DFT results

| Formula | System | Functional | Remark | Result |
|---|---|---|---|---|
| Al-doped wurtzite CdSe (P6₃mc) with 6.25% of the Cd sites replaced by Al (1.1×10²¹ cm⁻³) | periodic array of neutral dopants, at the undoped r2SCAN+rVV10 lattice, no spin-orbit coupling | DFT-r2SCAN | the same calculation in HSE06 missed its lab check | optical effective mass along c (undoped host with as many electrons in rigid bands) 0.449 m_e; optical effective mass perpendicular to c (undoped host with as many electrons in rigid bands) 0.481 m_e |
| N substituting for O near the a-Al2O3/a-InGaZnO4 interface | 6.5 Å into the amorphous InGaZnO4 from interface 1 | DFT-r2SCAN | one site in one model; one charge is only metastable; includes a wider rearrangement of the stack; an unsure charge correction; its depth differs with its charge; the same calculation in HSE06 missed its lab check | transition level above valence band of amorphous InGaZnO4 (+5/+4) 2.77 eV |